Computed values

At the r2SCAN+rVV10 level, the reaction MoO2(acac)2 → C10H13MoO6* + H* (by C-H scission, on the surface's metal atoms; MoO2(acac)2 = bis(acetylacetonato)dioxomolybdenum) on bare cubic TaN(100), distorted (A = 1.54 nm² per cell) (remark: crowded by its periodic images; its electronic state is in doubt; other bonds change too; the ideal slab's distortion is peculiar to this cell) shows a C–H separation at the saddle point for the bond that breaks of 1.66 Å, a lower limit of the transition-state imaginary frequency of 913 1/cm and a ZPE contribution to the energy of the transition state measured from the separated reactants of -0.13 eV.

At the r2SCAN+rVV10 level, the reaction C2H5* → C2H4 + H* at a full inhibitor layer of iodoethane (bound by EtI → C2H5* + I*; 2.6 per nm²) on bare (110) face of molybdenum (A = 1.54 nm² per cell) shows a C–H separation at the saddle point for the bond that breaks of 1.59 Å, a smallest of the 4 scissile carbon–molybdenum bond distances at the transition state of 2.27 Å, a longest of the 4 scissile C–Mo bond lengths in the TS geometry of 2.73 Å, a lower limit of the transition-state imaginary frequency of 929 1/cm and a zero-point correction to the energy barrier (ΔZPE‡) of -0.13 eV.